Computed values

harmonic transition-state theory on rev-vdW-DF2 predicts that Sc(C₂H₅)Cl₂(ads) → Sc(C₂H₄)Cl₂(ads) + H(ads) on Al₃Sc(111) with mixed Al/Sc termination (remark: this method missed its lab check on barriers; the barrier may be too low, as DFT didn't follow the whole path) has a log10 of the forward rate constant in s⁻¹ (200 °C) of 6.1, a log10 of the forward rate constant in s⁻¹ (300 °C) of 7.4, a log10 of the forward rate constant in s⁻¹ (400 °C) of 8.3 and a log10 of the backward rate constant in s⁻¹ (300 °C, per site at unit coverages) of 8.5.
ωB97X-D3(BJ) predicts that gaseous ZnCl(NMe2)⁻ (doublet, anion of: chloro(dimethylamido)zinc) has a Hirshfeld charge on the Zn atom of 0.05 e, a Hirshfeld charge on the Cl atom of -0.51 e, a Hirshfeld charge on the dimethylamido ligand of -0.53 e, a Hirshfeld spin population on the Zn atom of 0.80, a Hirshfeld spin population on the Cl atom of 0.08 and a Hirshfeld spin population on the dimethylamido ligand of 0.12.
ωB97M-V/C-PCM//B3LYP-D4 predicts that the aqueous cleavage of the Si-Si bond of SiH2(SiH3)-SiH3 (a cluster model of silicon) by HF with acetic acid (3 further explicit waters, etchant at 1 mol/L, its parts already together, associative path) (remark: this method missed its lab check) has a Gibbs energy of the reactant complex relative to the separated reactants (25 °C) of 51.5 kJ/mol, a Gibbs energy of the intermediate relative to the separated reactants (adduct, 25 °C) of 100.3 kJ/mol, a Gibbs energy of the second transition state relative to the separated reactants (Si-Si breaks and H transfer, 25 °C) of 113.1 kJ/mol and a Gibbs energy of the product complex relative to the separated reactants (25 °C) of -50.3 kJ/mol.
HSE06-D3//r²SCAN+rVV10 gives Al(CH3)2Cl/AlN(101̄0) (clean surface) (coverage 1.08 per nm², reacted: split into AlCH3Cl (on Al and N) and CH3 (on Al), 1 Al-C bond opened) (remark: not checked against measurements; counts from the monomer, though the vapour can be largely dimers; other products may be lower) a reactive adsorption energy from the gas (negative if exothermic) of -4.07 eV.
HSE06-D3//r²SCAN+rVV10 gives MeSO3H adsorbed on β-Si3N4(0001) with 6.0 F and 6.0 NH per nm² (undissociated, 0.67 molecules/nm²) (remark: not checked against measurements) an adsorption energy (negative if bound) of -0.76 eV.
HSE06-D3(BJ)//r²SCAN+rVV10 gives the reaction O-[C3H9Si]* + Ru(EtCp)2 → O-Ru(EtCp)* + [C3H9Si]EtCp (Ru(EtCp)2 = bis(ethylcyclopentadienyl)ruthenium) at a full inhibitor layer of (diethylamino)trimethylsilane (bound by SiMe3(NEt2) + H* → SiC3H9* + C4H11N; 2.8 per nm²), less one molecule per cell, on a-SiO₂ with an OH site density of 4.1 sites/nm² (1.45 nm² supercell) (remark: not checked against measurements; a higher saddle may lie on the way; from a constrained structure, not a true saddle; one patch of a glass that a learned potential made; the slab has a lower form) a transition-state energy (relative to the separated reactants) of 3.32 eV and an activation barrier (from the adsorbed state) of 4.24 eV.
LC-ωPBE-D3(BJ)/SMD//B3LYP-D4 with no outer waters gives the aqueous conversion of [CeF4(H2O)4] (dodecahedral, singlet) to [CeF4(H2O)3] (pentagonal bipyramidal, singlet) (reaction balanced with liquid water) (remark: not checked against measurements) a standard Gibbs energy change at 25 °C of -12.2 kJ/mol.
RPBE gives Mo (No. 229) (compressed along the [111] axis, cell otherwise free to relax) (remark: past the first instability in r2SCAN) a true compressive stress (at 24% compressive strain) of 190.8 GPa, a true compressive stress (at 26% compressive strain) of 231.8 GPa, a true compressive stress (at 28% compressive strain) of 279.1 GPa and a true compressive stress (at 30% compressive strain) of 337.8 GPa.
DD-RSH-CAM gives Co on Al's site in InAl7N8 (Cm) (an ordered alloy, on the 4b site with 4 N neighbours at a mean 1.89 Å) a distance from the Co atom to its nearest neighbour, N (charge +1) of 1.90 Å, a displacement of the Co atom from the lattice site (charge +1) of 0.06 Å, a distance from the Co atom to its nearest neighbour, N (charge 0) of 1.91 Å, a displacement of the Co atom from the lattice site (charge 0) of 0.01 Å, a distance from the Co atom to its nearest neighbour, N (charge -1) of 2.01 Å and a displacement of the Co atom from the lattice site (charge -1) of 0.02 Å.
PBEsol gives the surface step with line direction [011] on the (100) plane of TiN (No. 225) (1 ML step without reconstruction, from vicinal (3 1̄ 1) (w_terrace = 4.5 Å), 2nd most stable step-edge termination at mid-range μ in PBEsol, CN_min = 3 (Ti), ΔN_N = −0.5 per period referenced to bulk and terraces, at the 5-coordinate N site, neighbour cutoff 2.53 Å) an outward displacement from the bulk site (normal to the vicinal surface) of 0.08 Å and a mean change in its bond lengths from the bulk of -1.7 %.
rev-vdW-DF2 gives a GaSe-type AlS monolayer on a polar α-In₂Se₃ monolayer (2×2 on √3×√3 cells, rotated by 30°, the polar layer strained to fit, the polar layer's dipole towards GaSe-type AlS, which lies on its fourfold side) (remark: not checked against measurements) a valence band maximum relative to the vacuum above of -5.362 eV and a conduction band minimum relative to the vacuum above of -4.613 eV.
PBEsol gives S diffusion within the Σ5 symmetric tilt grain boundary with (310) boundary plane and [001] tilt axis in fcc Ag (remark: the same calculation in r2SCAN missed its lab check) an activation energy including any defect formation (along [001]) of 0.45 eV.
r²SCAN ΔSCF on r²SCAN+rVV10 geometries predicts that a C atom (in C9H15Pt; bonded to 3 H and Pt; one of 3 alike) of the adsorbed product of the step Pt(MeCp)Me3 → C9H15Pt* + H* (Pt(MeCp)Me3 dissociates at a C-H bond of the ring's methyl) on clean (0001) surface of ruthenium (0.99 nm⁻² coverage) (remark: not checked against measurements; the product may have lower forms) has an initial-state part of the C 1s shift (relative to C bonded to 3 H and Pt in gaseous Pt(MeCp)Me3, after adding the adsorbate-free surface's work function) of 2.21 eV.
r²SCAN+rVV10 gives acetylacetone (enol) adsorbed on fluorinated bixbyite In2O3(111), with 3.4 bridging F per nm² (undissociated, 0.56 molecules/nm²) (remark: at best metastable, as a reacted form is lower in r2SCAN+rVV10; a bond of the surface opens) a shortest bond from adsorbate O to surface In of 2.31 Å, a shortest hydrogen bond (O-H···F, from the adsorbate's H to the acceptor) of 1.34 Å, a largest change in O-H bond length on adsorption of 0.021 Å and a largest change in C-O bond length on adsorption of 0.020 Å.
ωB97M-V//ωB97X-D3(BJ) gives MoF(OH)⁻(g) → MoF(g) + OH⁻(g) (remark: not checked against measurements; a ground state's spin is unsure) a dissociation energy at 0 K of 3.34 eV.
ωB97M-V//ωB97X-D3(BJ) gives loss of F⁺ from gas-phase AsF₂Cl⁺ leaving neutral AsFCl (remark: not checked against measurements) a dissociation energy at 0 K of 10.70 eV.